DFT results

tetragonal Ga2SiSe (space group I-42d), interstitial H atom (H_i), in the growth that favours it most | r2SCAN with HSE06 band edges | energy of formation for net charge +1 with the electron chemical potential at the VBM 0.75 eV | energy of formation for net charge -1 with the electron chemical potential at the VBM 2.84 eV